Computed values

| Crystal | Symmetry | Functional | Density of electronic states g(E) within roughly 0.4 eV on either side of the Fermi level [states/eV per atom] |
|---|---|---|---|
| AsNi₂ | Fm-3m | revTPSS | 0.801 |